Mo2Se3S [P3m1]
functional: r2SCAN+rVV10 and r2SCAN
Raman shift of the strongest line: 246 cm^-1
integrated intensity of the strongest Raman line as a percentage of the total: 37
scattering efficiency of the most intense Raman band: 2100 ×10⁻⁹ per cm per sr
Raman scattering efficiency integrated over the whole spectrum: 5500 ×10⁻⁹ per cm per sr
average electronic dielectric constant: 12.69

ZnGaAlS4 [I-4, no. 82]
functional: DFT (r2SCAN)
remark: signs depend on the cell's orientation
piezoelectric stress coefficient e14: 0.13 C/m2
piezoelectric stress coefficient e15: 0.00 C/m2
piezoelectric stress coefficient e31: 0.00 C/m2
piezoelectric stress coefficient e36: 0.17 C/m2

Ag2BeSnS4 [I-42m, no. 121]
functional: DFT (r2SCAN)
remark: signs depend on the cell's orientation
electro-optic tensor element r41: -1.37 pm/V
electro-optic tensor element r63: -0.22 pm/V

HfPdGa [P-62c, no. 190]
functional: PBEsol with spin–orbit coupling
resistivity ρ at 300 K: 210 micro-ohm cm

WMo2Se2S4 [P3m1]
functional: r2SCAN and r2SCAN+rVV10
max. EO coefficient rij: 0.34 pm/V
largest EO figure of merit n³r: 16.3 pm/V
largest n³r divided by the dielectric constant along the field: 1.39 pm/V

Na2Ta4O11 [R-3c, no. 167]
functional: hybrid DFT (HSE06)
electronic part of the relative permittivity (εel): 4.41
refractive index n: 2.10
Δn: 0.057
sub-gap reflectivity R: 0.126
electronic polarizability: 25.9 Å³ per formula unit

CsTaB2O6 [Pmn21], holes
functional: HSE06 with spin–orbit coupling
Seebeck coefficient (1e+18 cm⁻³ doping, 900 K): 819 uV/K
Seebeck coefficient (1e+19 cm⁻³ doping, 900 K): 620 uV/K
Seebeck coefficient (1e+20 cm⁻³ doping, 900 K): 422 uV/K
Seebeck coefficient (1e+21 cm⁻³ doping, 900 K): 222 uV/K

CaMg3O4 [Pmmm, no. 47], temp. 600 K
functional: DFT (r2SCAN)
median phonon mean free path for heat conduction: 12 nm
v_median of heat-carrying phonons: 5.2 km/s
κ-weighted median phonon relaxation time: 2.1 ps